Simulation summary

r2SCAN+rVV10 shifted to the HSE06 gap gives C23H12OS2 (C2, monoclinic) a n(0) of 2.29, a clamped-ion dielectric permittivity ε(∞) of 5.25, a refractive index at a wavelength of 589 nm of 2.61, a long-wavelength Δn of 0.716, a birefringence at a wavelength of 589 nm of 1.696 and an absorption threshold for vertical transitions at α = 1 μm⁻¹ of 1.33 eV.

r2SCAN+rVV10 predicts that La4GeSbSe2 (P2/m, monoclinic) has an occupied Se 4p band center relative to the Fermi level of -4.03 eV.

r²SCAN predicts that ZrMnSi2 (Pbam, orthorhombic) (remark: metallic, and in good metals electrons carry most of the heat) has a ratio of bulk modulus to shear modulus of 1.27, a longitudinal speed of sound of 7.04 km/s, a vt of 4.36 km/s, an average sound velocity of 4.81 km/s, a Debye characteristic temperature of 582 K and a minimum phonon thermal conductivity of 1.4 W m-1 K-1.

r2SCAN+U predicts that RbGdFeO3 (P2_1/m, monoclinic) has an electron density-of-states effective mass of 0.56 mₑ, a 300 K effective density of conduction-band states NC of 1e+19 cm⁻³, an energy separation to the next conduction band of the same spin of 0.09 eV, an effective mass of holes of 4.2 mₑ, a m*_DOS,h of 6.5 mₑ and an effective DOS Nv (T = 300 K) of 4.2e+20 cm⁻³.

r²SCAN predicts that SrPu(PO4)2 (C2/m, monoclinic) has a Pu magnetic moment of 3.55 μB.

r²SCAN gives KAg2F3 (Cmc21) an electron effective mass along a of 0.45 mₑ, an electron effective mass along the c axis of 0.61 mₑ and a me* along b of 0.70 mₑ.

r²SCAN predicts that ordered BaMg0.5Zn1.5Si2 (P-4m2, tetragonal) has a barium 5p occupation number per atom of 6.0, an occupied Ba 5p band center relative to the Fermi level of -13.31 eV, a zinc 3d occupation number per atom of 10, an occupied Zn 3d band center relative to the Fermi level of -7.45 eV, a silicon 3p occupation number per atom of 3.8 and an occupied Si 3p band center relative to the Fermi level of -2.33 eV.

r²SCAN gives V3RhIr2 (P4/mmm) a DOS at EF with SOC of 0.85 per eV per atom and a binding energy per atom relative to free atoms (SOC included) of 5.83 eV per atom.

r²SCAN gives Y2Ru5B4 (Fmmm, orthorhombic) a zz component of the Y electric-field-gradient tensor in its principal axis system of -9.29 ×10²¹ V/m², a quadrupole asymmetry parameter for yttrium of 0.40, a zz component of the B electric-field-gradient tensor in its principal axis system of 0.99 ×10²¹ V/m², a quadrupole asymmetry parameter for boron of 0.43, an abs(CQ) for B of 0.970 MHz and a highest B NQR frequency of 0.500 MHz.

r²SCAN predicts that CaPtO3 (Cmcm, orthorhombic) has an electron density-of-states effective mass of 3.9 mₑ, a 300 K effective density of conduction-band states NC of 1.9e+20 cm⁻³, an energy difference between the first and second conduction bands of 0.00 eV, an effective mass of holes of 2.5 mₑ, a m*_DOS,h of 8.1 mₑ and an effective DOS Nv (T = 300 K) of 5.8e+20 cm⁻³.

r²SCAN predicts that AcAg2HgF8 (P-1) has a dNN(Ag–F) of 2.22 angstrom, a dNN(Hg–F) of 2.27 angstrom and a dNN(Ac–F) of 2.47 angstrom.

r²SCAN predicts that Ag5SbS4Br2 (Amm2, orthorhombic) has a hole effective mass along the a axis of 1.8 mₑ, a hole mass along the b-axis of 1.8 mₑ and a mh* along c of 3.2 mₑ.